Simulation summary

compound & space group & case & method & remark & result & lab value \\
\hline
Cs2CeBr6 & P-3m1 & on the lattice of Cs2CeCl6 & DFT (PBEsol) & - & shear modulus (Hill average) 11.99 GPa; Young's modulus (Hill average) 31.62 GPa; elastic constant C11 46.37 GPa; elastic constant C12 21.28 GPa; elastic constant C13 19.50 GPa & - \\
NaAlSiS4 & I-4, tetragonal & - & PET-OMAD-S (machine-learned potential) & - & shear modulus (Hill average) 10.34 GPa; Young's modulus (Hill average) 27.61 GPa; elastic constant C11 53.37 GPa; elastic constant C12 16.37 GPa; elastic constant C13 22.04 GPa; elastic constant C33 30.99 GPa & - \\
Pt3PdFe4 & P4mm, tetragonal & - & PET-OMat-S (machine-learned potential) & - & shear modulus (Hill average) 51.55 GPa; Young's modulus (Hill average) 141.2 GPa; elastic constant C11 290.1 GPa; elastic constant C12 86.28 GPa; elastic constant C13 160.6 GPa; elastic constant C33 229.2 GPa & - \\
In3AlGa2P3Sb3 & P31c, trigonal & - & PET-MAD-S 1.6 (machine-learned potential) & - & shear modulus (Hill average) 29.93 GPa; Young's modulus (Hill average) 76.24 GPa; highest zone-centre vibration of the computed cell 410.6 cm⁻¹; energy relative to the P31m order with 67% unlike pairs 0.000 meV/atom; Poisson's ratio (Hill average) 0.274; Vickers hardness (empirical estimate) 4.519 GPa & - \\
Sc3Ti2N4 & R-3m & - & PET-OMAD-S (machine-learned potential) & - & shear modulus (Hill average) 85.05 GPa; Young's modulus (Hill average) 218.3 GPa; elastic constant C11 353.8 GPa; elastic constant C12 92.96 GPa; elastic constant C13 82.68 GPa; elastic constant C33 295.1 GPa & - \\
Cu2ScIn5P4S4 & I-42m & - & MACE-MPA-0 (machine-learned potential) & - & shear modulus (Hill average) 20.44 GPa; Young's modulus (Hill average) 55.07 GPa; elastic constant C11 77.44 GPa; elastic constant C12 53.41 GPa; elastic constant C13 51.00 GPa; elastic constant C33 75.41 GPa & - \\
YLuP & P4/nmm, tetragonal & - & PET-OMAD-S (machine-learned potential) & - & shear modulus (Hill average) 55.80 GPa; Young's modulus (Hill average) 135.7 GPa; elastic constant C11 134.1 GPa; elastic constant C12 57.53 GPa; elastic constant C13 36.81 GPa; elastic constant C33 188.3 GPa & - \\
Sc5AsBi4 & Immm, orthorhombic & - & PET-OMat-S (machine-learned potential) & - & shear modulus (Hill average) 29.98 GPa; Young's modulus (Hill average) 77.29 GPa; Poisson's ratio (Hill average) 0.289; longitudinal speed of sound in a polycrystal 3.739 km/s; transverse speed of sound in a polycrystal 2.037 km/s; elastic Debye temperature 228.0 K & - \\
TiCu5 & F-43m, cubic & - & PET-OMAD-S (machine-learned potential) & - & shear modulus (Hill average) 74.60 GPa; Young's modulus (Hill average) 192.2 GPa; elastic constant C11 230.3 GPa; elastic constant C12 112.0 GPa; elastic constant C44 87.08 GPa; Poisson's ratio (Hill average) 0.288 & - \\
Ti3Mo2Cu & P-3m1, trigonal & - & EAM (force field) & - & shear modulus (Hill average) 61.45 GPa; Young's modulus (Hill average) 160.3 GPa; elastic constant C11 234.6 GPa; elastic constant C12 92.74 GPa; elastic constant C13 79.91 GPa; elastic constant C33 256.9 GPa & - \\
PbBi2O6 & P-31m & - & MACE-MPA-0 (machine-learned potential) & - & shear modulus (Hill average) 30.77 GPa; Young's modulus (Hill average) 79.97 GPa; elastic constant C11 159.4 GPa; elastic constant C12 86.78 GPa; elastic constant C13 40.38 GPa; elastic constant C33 56.66 GPa & - \\
WMn2AlB4 & Pmmm, orthorhombic & - & hybrid DFT (HSE06) & doubtful & shear modulus (Hill average) 127.9 GPa; Young's modulus (Hill average) 282.5 GPa; Poisson's ratio (Hill average) 0.104; longitudinal speed of sound in a polycrystal 6.095 km/s; transverse speed of sound in a polycrystal 4.052 km/s; elastic Debye temperature 618.7 K & - \\
CoNi4Pd3 & Cmmm, orthorhombic & - & EAM (force field) & - & shear modulus (Hill average) 52.11 GPa; Young's modulus (Hill average) 140.5 GPa; Poisson's ratio (Hill average) 0.348; longitudinal speed of sound in a polycrystal 4.716 km/s; transverse speed of sound in a polycrystal 2.274 km/s; elastic Debye temperature 326.8 K & - \\
OsBi6O12 & R-3, rhombohedral & - & CHGNet 0.3.0 (machine-learned potential) & - & shear modulus (Hill average) 27.13 GPa; Young's modulus (Hill average) 72.64 GPa; elastic constant C11 107.3 GPa; elastic constant C12 56.36 GPa; elastic constant C13 51.84 GPa; elastic constant C33 145.8 GPa & - \\
ordered Mg0.5Cd0.5Ni2Ga & Cmmm, orthorhombic & - & MACE-MPA-0 (machine-learned potential) & - & shear modulus (Hill average) 32.42 GPa; Young's modulus (Hill average) 89.58 GPa; Poisson's ratio (Hill average) 0.382; longitudinal speed of sound in a polycrystal 4.644 km/s; transverse speed of sound in a polycrystal 2.032 km/s; elastic Debye temperature 286.8 K & - \\
ordered Sb2SSe1.5Te0.5 & Pm, monoclinic & - & PET-OMAD-S+D3(BJ) (machine-learned potential) & - & shear modulus (Hill average) 16.00 GPa; Young's modulus (Hill average) 42.77 GPa; Poisson's ratio (Hill average) 0.337 & - \\
Mg5RhZn & P4/mmm, tetragonal & - & PET-OMAD-S (machine-learned potential) & - & shear modulus (Hill average) 26.43 GPa; Young's modulus (Hill average) 67.85 GPa; elastic constant C11 96.65 GPa; elastic constant C12 20.90 GPa; elastic constant C13 42.70 GPa; elastic constant C33 65.00 GPa & - \\
Hf2NbSb & P4/mmm & - & PET-OMat-S (machine-learned potential) & - & shear modulus (Hill average) 60.55 GPa; Young's modulus (Hill average) 156.3 GPa; elastic constant C11 194.3 GPa; elastic constant C12 118.5 GPa; elastic constant C13 63.63 GPa; elastic constant C33 241.6 GPa & - \\
rutile (TiO2) & - & - & DFT (PBEsol) & - & shear modulus (Hill average) 110.2 GPa; Young's modulus (Hill average) 284.5 GPa; energy relative to the Pbcn structure 6.87 meV/atom; Poisson's ratio (Hill average) 0.291 & shear modulus 108.1 GPa (rutile), Young's modulus 283 GPa (rutile, ceramic), Poisson's ratio 0.28 (rutile) \\
TiMnFe2Ir2Al2 & Fmm2, orthorhombic & - & PET-OMat-S (machine-learned potential) & - & shear modulus (Hill average) 105.4 GPa; Young's modulus (Hill average) 268.6 GPa; highest zone-centre vibration of the computed cell 386.3 cm⁻¹; energy relative to the P-4m2 order with 100% unlike pairs 33.59 meV/atom; Poisson's ratio (Hill average) 0.274; longitudinal speed of sound in a polycrystal 5.700 km/s & - \\
W2CoNi2Si4 & P3m1, trigonal & - & PET-OMat-S (machine-learned potential) & - & shear modulus (Hill average) 51.72 GPa; Young's modulus (Hill average) 141.3 GPa; elastic constant C11 220.7 GPa; elastic constant C12 139.7 GPa; elastic constant C13 155.3 GPa; elastic constant C33 252.8 GPa & - \\
Fe3CoPdNi & P4mm & - & EAM (force field) & doubtful: it relaxed to a cell whose proportions differ from the given one's by over 8% & shear modulus (Hill average) 54.39 GPa; Young's modulus (Hill average) 146.9 GPa; elastic constant C11 195.1 GPa; elastic constant C12 153.8 GPa; elastic constant C13 150.9 GPa; elastic constant C33 176.7 GPa & - \\
MnPtPd2 & P4/mmm & - & SevenNet-l3i5 (machine-learned potential) & - & shear modulus (Hill average) 67.58 GPa; Young's modulus (Hill average) 178.8 GPa; elastic constant C11 212.6 GPa; elastic constant C12 128.3 GPa; elastic constant C13 145.1 GPa; elastic constant C33 263.7 GPa & - \\
Sc8AsP5Se2 & Immm, orthorhombic & - & SevenNet-l3i5 (machine-learned potential) & - & shear modulus (Hill average) 43.54 GPa; Young's modulus (Hill average) 113.2 GPa; Poisson's ratio (Hill average) 0.301; longitudinal speed of sound in a polycrystal 6.186 km/s; transverse speed of sound in a polycrystal 3.303 km/s; elastic Debye temperature 408.6 K & - \\
ZnAl2GeO6 & R3, rhombohedral & - & SevenNet-l3i5+D3(BJ) (machine-learned potential) & - & shear modulus (Hill average) 105.4 GPa; Young's modulus (Hill average) 270.2 GPa; elastic constant C11 383.9 GPa; elastic constant C12 156.2 GPa; elastic constant C13 107.2 GPa; elastic constant C33 355.2 GPa & - \\
FeTi2Si2 & Immm, orthorhombic & - & PET-OMat-S (machine-learned potential) & - & shear modulus (Hill average) 89.14 GPa; Young's modulus (Hill average) 226.0 GPa; Poisson's ratio (Hill average) 0.268; longitudinal speed of sound in a polycrystal 7.540 km/s; transverse speed of sound in a polycrystal 4.247 km/s; elastic Debye temperature 584.2 K & - \\
CdHfRh4Zn2 & P4/mmm & - & PET-MAD-S 1.6 (machine-learned potential) & - & shear modulus (Hill average) 81.96 GPa; Young's modulus (Hill average) 212.7 GPa; elastic constant C11 292.0 GPa; elastic constant C12 95.04 GPa; elastic constant C13 135.4 GPa; elastic constant C33 262.1 GPa & - \\
KLaO2 & P63/mmc, hexagonal & under an applied pressure of 10 GPa & DFT (r2SCAN) & - & shear modulus (Hill average) 46.32 GPa; Young's modulus (Hill average) 122.3 GPa; elastic constant C11 210.1 GPa; elastic constant C12 99.31 GPa; elastic constant C13 72.51 GPa & - \\
LaNiO6Cl & P312, trigonal & - & CHGNet 0.3.0 (machine-learned potential) & not the ground state & shear modulus (Hill average) 36.75 GPa; Young's modulus (Hill average) 101.3 GPa; elastic constant C11 194.5 GPa; elastic constant C12 121.9 GPa; elastic constant C13 106.3 GPa; elastic constant C33 189.2 GPa & - \\
TiMo7 & Cmmm, orthorhombic & - & SevenNet-l3i5 (machine-learned potential) & - & shear modulus (Hill average) 36.30 GPa; Young's modulus (Hill average) 103.7 GPa; Poisson's ratio (Hill average) 0.429; longitudinal speed of sound in a polycrystal 5.569 km/s; transverse speed of sound in a polycrystal 1.969 km/s; elastic Debye temperature 264.7 K & - \\
Cu5AgNi2 & I4/mmm, tetragonal & - & SevenNet-l3i5 (machine-learned potential) & - & shear modulus (Hill average) 52.86 GPa; Young's modulus (Hill average) 142.5 GPa; elastic constant C11 199.6 GPa; elastic constant C12 135.6 GPa; elastic constant C13 137.1 GPa; elastic constant C33 190.1 GPa & - \\
Sc4TiNi5 & P4/mmm, tetragonal & - & MACE-MPA-0 (machine-learned potential) & - & shear modulus (Hill average) 42.58 GPa; Young's modulus (Hill average) 113.3 GPa; elastic constant C11 176.2 GPa; elastic constant C12 81.06 GPa; elastic constant C13 80.26 GPa; elastic constant C33 168.7 GPa & - \\